Computed values

La8Bi3Sb3 (C2) by r2SCAN meta-GGA -> volume 33.9 Å³/atom
MoSeS (P-3m1), Bi on Se's site by a hydrogen-like model (on r2SCAN+rVV10's band mass) (remark: a hydrogen-like estimate) -> acceptor energy level EA measured from the top of the valence band 0.10 eV, depth of the deepest CTL from the closest band edge 0.10 eV